First-principles data

At the transition-state theory on ωB97M-V//r2SCAN+rVV10 level, MoO2Cl2 adsorbed on a full inhibitor layer of acetylacetone (enol) (bound by Hacac + OH* → C5H7O2* + H2O; 0.7 per nm²) on methylated amorphous SiO<sub>2</sub> as a model for SiOCH, with 2.8 Si–CH<sub>3</sub> nm⁻² and 1.4 OH nm⁻² (at a gas pressure of 10 Pa, in a 1.45 nm² simulation cell) (remark: not checked against measurements; one patch of a glass that a learned potential made; the slab may have a lower form; with estimated vibrations) shows a log10 of the equilibrium fractional coverage by the intact molecule, ignoring reactions (400 °C) of -9.6.
According to transition-state theory on optB88-vdW//r2SCAN+rVV10, octylphosphonic acid adsorbed on amorphous Si3N4 with 4.3 NH2 and 4.3 NH per nm² (2.33 nm² cell, gas at 10 Pa) (remark: not checked against measurements; one patch of a glass that a learned potential made; the slab has a lower form) has a log10 of the equilibrium fractional coverage by the intact molecule, ignoring reactions (250 °C) of 0.0.